When Zn₂Cd₂Mg₂Se₅S (space group C2) is calculated with r2SCAN (remark: doubtful: it includes the strain energy of another functional's geometry), the mixing energy relative to MgCdZnS₃ and MgCdZnSe₃ in the Imm2 structure is -0.029 meV atom⁻¹.